missing nitrogen atom near the interface of Al0.25Ga0.75N coherently grown on GaN(0001), interface 2: N-polar GaN(000-1) against Al0.25Ga0.75N, site 3.6 Å into GaN with 4 Ga neighbours; HSE (remark: one site in one model; a metastable level; this method missed its lab check); defect transition level (+2/+1) above E_V of Al0.25Ga0.75N: 0.60 eV; thermodynamic transition level (+2/+1), energy below the conduction band edge of Al0.25Ga0.75N: 3.12 eV
alpha-aluminum(III) oxide (#167), Sn atom occupying an Al lattice site (Sn_Al), 0 charge state, S = 1/2, symmetry close to C3; PBEsol on HSE06 geometries (remark: this charge is never the stable one); total spin-up minus spin-down population of the Al atoms: 0.02 electrons; total spin-up minus spin-down population of the O atoms: 0.61 electrons; total spin-up minus spin-down population of the Sn atoms: 0.36 electrons
β-Si3N4 (0001) with surface densities of 6.0 nm⁻² for NH2 and 6.0 nm⁻² for NH, N atom (in C10H24MoN3; bonded to 2 C and Mo) of the adsorbed product of the step N-H* + Mo(NtBu)2(NMe2)2 → N-Mo(NtBu)2(NMe2)* + HNMe2, surface coverage 0.67 nm⁻²; r²SCAN ΔSCF on r²SCAN+rVV10 geometries (remark: its lab check passed, but had no case like this; the product may have lower forms); N 1s BE (vs. E_vac of the adsorbate-free surface, one-point calibration to experiment): 402.31 eV; N 1s chemical shift referenced to the substrate's own N 1s line: 1.89 eV; initial-state N 1s chemical shift referenced to the substrate signal: 1.94 eV; relaxation contribution to the N 1s chemical shift with respect to the substrate peak: -0.05 eV
m-hafnium(IV) oxide, O-O pair (O_i–O_i), charge -1, spin 1/2, about C1 symmetry, nucleus: Hf with 8 O at 2.06 to 2.31 Å, 2.09 Å from the atom with the most spin; r²SCAN on HSE06 geometries (remark: this charge is never the stable one; the isotropic part lacks core polarization); isotropic hyperfine coupling constant of ¹⁷⁷Hf: -26.3 MHz; b(¹⁷⁷Hf) in A∥ = a + 2b: -0.61 MHz
[Sn(HPO4)(H2O)3] (solvent: water), seesaw, singlet, ligand bound by 1 phosphoryl O, protonated at phosphoryl O; ligand, in any protonation state: phosphate; B3LYP-D4/C-PCM with 12 explicit outer waters; ⟨r(Sn–O_phosphoryl)⟩: 2.153 Å; mean Sn–O(H2O) bond length: 2.463 Å; count of donated hydrogen bonds to outer-sphere water: 5; number of H-bonds accepted by the solute from the outer waters: 6
a-InZnO (In:Zn = 1:5), Zn atom (bonded to 4 O; 2.56 Å from the defect) at interstitial H (charge +1; as a hydroxyl; nearest metals Zn at 2.4 Å, Zn at 2.5 Å, Zn at 2.6 Å, Zn at 2.6 Å and Zn at 2.7 Å); HSE06 on r²SCAN geometries (remark: such values missed their lab check; a learned potential made the glass; includes a lasting rearrangement of the glass); ⁶⁷Zn quadrupolar coupling constant C_Q: 29.6 MHz
isolated H⁰–Ar⁰ atom pair, lowest-lying state found, measured from the free-atom dissociation limit; scalar-relativistic CCSD(T) (remark: not checked against measurements); E_int at R = 0.05 Å: 3726.9 eV; E_int at R = 0.07 Å: 2390.8 eV; E_int at R = 0.1 Å: 1433.1 eV; E_int at R = 0.125 Å: 1013.7 eV; E_int at R = 0.15 Å: 753.3 eV; E_int at R = 0.2 Å: 462.8 eV
amorphous mixed oxide of indium, gallium and zinc in the atomic proportions 5:1:6, O atom (neighbours Zn at 1.97 Å (which has 5 O), In at 2.04 Å (6 O), In at 2.15 Å (5 O), Zn at 2.41 Å (5 O)), pristine, quenched model 4; LAK ΔSCF on r²SCAN geometries (remark: not checked against measurements; a learned potential made the glass); O 1s core-level binding energy shift relative to the O average in the defect-free film: -0.04 eV